Calculated properties

AlH3_ads on iridium (111)
functional: RPBE//rev-vdW-DF2
remark: the same calculation in rev-vdW-DF2 missed its lab check; a bond is so stretched that an adsorbate may be little more than its pieces
adsorption energy (negative if bound): -3.64 eV
formation energy (against Al(s) and H2(g)): -2.34 eV

β-Si3N4(0001) functionalized with NH2 at 6.0/nm² and NH at 6.0/nm², band of the rock of NH2 bonded to Si (one mode per cell) at the reacting site after the step N-HfCl3* + NH3 → N-HfCl2(NH2)* + HCl (earlier: HfCl4 binds at N-H and loses Cl as HCl), 1.5 nm² per periodic cell
functional: r2SCAN+rVV10
remark: not checked against measurements; the product may have lower forms; less sure, as it couples to atoms that were held
infrared intensity (per cell, field normal to the surface): 15 km/mol

low-density a-InGaZnO4 model with ρ = 5.24 g·cm⁻³, In atom (bonded to 5 O; 2.99 Å from the defect) at interstitial H (charge -1; as H on metal; nearest metals Zn at 1.7 Å, Zn at 1.8 Å, Zn at 2.9 Å, In at 3.0 Å and Ga at 3.6 Å)
functional: DFT (r2SCAN)
remark: such values missed their lab check, which had only other elements; a learned potential made the glass; usually not the lowest form at this charge; includes a lasting rearrangement of the glass
quadrupole coupling C_Q of ¹¹⁵In: -396 MHz
field-gradient asymmetry η: 0.47

C2 adsorbed on N-terminated ε-TaN(10-11)
functional: rev-vdW-DF2
shortest bond from adsorbate C to surface Ta: 2.14 Å
C-C bond length within the adsorbate: 1.31 Å

CH3CH2CHCH2(ads) on PtSi(011) (b < a < c setting) with outermost Si layer
functional: optB88-vdW//rev-vdW-DF2
remark: the same calculation in rev-vdW-DF2 missed its lab check on binding energies
harmonic free energy of adsorption at 10 Pa (200 °C): -0.43 eV
harmonic free energy of adsorption at 10 Pa (300 °C): -0.15 eV
harmonic free energy of adsorption at 10 Pa (400 °C): 0.13 eV

Ru + W system (two neutral atoms in free space), zero of energy at infinitely separated atoms, lowest electronic state obtained
functional: scalar-relativistic PBE0
remark: not checked against measurements
interaction energy (0.8 Å apart): 636.0 eV
interaction energy (0.9 Å apart): 371.7 eV
interaction energy (1 Å apart): 219.5 eV

amorphous oxide of Ga and Zn in the atomic ratio 1:1, H atom (neighbours Ga at 1.70 Å (which has 3 O), Ga at 1.73 Å (3 O); nearest O at 2.66 and 2.69 Å) at an O vacancy holding one H (charge 0; as H on metal; the missing O was bonded to 2 Ga and 1 Zn; nearest metals Ga at 1.8 Å, Ga at 2.0 Å, Zn at 2.4 Å, Ga at 3.6 Å and Ga at 3.7 Å)
functional: DFT (r2SCAN)
remark: not checked against measurements; a learned potential made the glass; this form is never the stable one in HSE06
isotropic ¹H hyperfine coupling: 75 MHz
principal ¹H hyperfine value (smallest in size): 67.6 MHz
principal ¹H hyperfine value (middle in size): 68.6 MHz
principal ¹H hyperfine value (largest in size): 88.8 MHz

reaction Mo((CH3)3CN)2(N(CH3)2)2* → Mo((CH3)3CN)2(CH3NCH2)(N(CH3)2)* + H* on Mo(110) precovered with 4.6 O per nm², slab cell with a surface area of 1.75 nm²
functional: harmonic transition-state theory on r2SCAN+rVV10//rev-vdW-DF2
remark: the same calculation in rev-vdW-DF2 missed its lab check on clean surfaces' barriers; may be too fast, as any rise to the separated fragments isn't counted
log10 of the forward rate constant in s⁻¹ (200 °C): 9.0
log10 of the forward rate constant in s⁻¹ (300 °C): 9.6
log10 of the forward rate constant in s⁻¹ (400 °C): 10.1
log10 of the reaction probability per collision from the gas (300 °C, if the layer doesn't block it): 0.0

amorphous In-Zn oxide (In:Zn = 1:1), O atom (bonded to 2 In and 2 Zn at 2.00 to 2.36 Å), defect-free, quenched sample 1
functional: r2SCAN with semicore states
remark: such values missed their lab check; a learned potential made the glass
quadrupole coupling C_Q of ¹⁷O: -2.92 MHz

splitting of Co(CH2CCH2)(CO)3* into co-products Co(CH2CCH2)(CO)2* and CO* on the (0001) face of cobalt
functional: r2SCAN+rVV10//rev-vdW-DF2
remark: the same calculation in rev-vdW-DF2 missed its lab check; its magnetic state may differ from rev-vdW-DF2's
activation barrier from the adsorbed reactant: 0.27 eV

amorphous HfO2 with 6.7 OH per nm², after replacing 0.8 OH per nm² by F, 1.20 nm² cell
functional: r2SCAN+rVV10
remark: one patch of a glass that a learned potential made
shift of the vacuum level from the unmodified surface (against the potential deep in the slab): 0.29 eV

Ru in P6_3/mmc, hexagonal, impurity-diffusion jump of one germanium atom into a neighboring ruthenium vacancy, 2.7 Å hop along (1, 1, 0) in fractional coordinates
functional: RPBE
remark: not checked against measurements
energy barrier: 0.47 eV